Simulation summary

According to rev-vdW-DF2//r2SCAN+rVV10, the etch step SF6(g) → F (on 1 W) + SF5 (on 1 O) (SF6 breaking its S-F bond) on pristine monoclinic WO₃(001) (lateral cell area of 1.08 nm²) (remark: not checked against measurements; a lower path may exist) has a forward activation barrier starting from the adsorbed reactant of 2.49 eV, an E_TS relative to the separated reactants of 2.19 eV, an energy barrier for the back reaction of 2.34 eV and an overall energy barrier (largest energy rise from any state to any later state) of 2.49 eV.
According to r2SCAN+rVV10//rev-vdW-DF2, SiH3 adsorbed on Si-terminated C54-TiSi2(111) precovered with 1.7 C6H6 per nm² (1.82 nm² cell) (remark: the same calculation in rev-vdW-DF2 missed its lab check on clean surfaces) has a ΔE_f [SiH₄(g)/H₂(g) reference] of -0.46 eV.
According to HISS, an O vacancy near the interface of amorphous SiO₂ on one-layer MoS₂ (2.5 Å into the amorphous SiO2 from interface 1, total charge 0, reaction: Si-Si + NH3 → Si-NH2 + H-Si) (remark: one path at one site in one model; not checked against measurements) has an initial-state energy relative to the isolated neutral site and gas-phase NH₃ of -0.68 eV, a transition-state energy relative to the isolated neutral site and gas-phase NH₃ of 0.76 eV and an E_FS relative to neutral site + NH₃(g) of -2.19 eV.
At the HSE06 on r2SCAN geometries level, the O atom (of those within 4 Å) whose 1s level changes most at an O vacancy holding one H (charge -1; with two electrons trapped on metals) in In-Ga-Zn oxide (amorphous, 1:4:1 metal atomic ratio) (remark: such values missed their lab check; a learned potential made the glass; some sites may ionize in a larger cell; some sites include a lasting rearrangement of the glass; most sites are probably less stable than at charge +1) shows an average magnitude of C_Q = e²qQ/h for ¹⁷O over the 6 sites with a bonding environment of 1 In and 2 Ga of 4.65 MHz.